Task: estimate the PBEsol result for orthorhombic ZrCoSi$_{4}$ (Amm2).
Answer: formation energy per atom -0.42 eV per atom

Task: estimate the optB88-vdW result for monoclinic W$_{4}$S$_{3}$Se$_{2}$Te$_{3}$ (Pm) (+3% biaxial (001) strain at constant perpendicular cell length).
Answer: strain-induced change in total energy 25.48 meV per atom and average in-plane stress (tensile positive) 5.333 GPa

Q: What does vdW-DF give for tetragonal TaSi$_{5}$Ge$_{6}$ (P$\bar{4}$m2)?
A: The V/N is 24.0 Å^3/atom.

Task: estimate the WC result for cubic NbW (Pm$\bar{3}$m).
Answer: incompressibility 253 GPa

Q: What does PBE give for rhombohedral MgAl$_{2}$HfO$_{6}$ (R32)?
A: The electron band mass is 0.48 m_e.

Q: What does LDA give for orthorhombic ZrTaSi$_{4}$ (F222)?
A: The V/N is 14.9 Å^3/atom.

Task: estimate the r2SCAN result for trigonal Ti$_{3}$Mo$_{2}$Cu$_{5}$ (P3m1).
Answer: theoretical band gap 0.00 eV

Task: estimate the r2SCAN result for orthorhombic W$_{2}$Ta$_{3}$ (Fmmm).
Answer: softest optical mode frequency at q = 0 (negative if unstable) 67.98 cm-1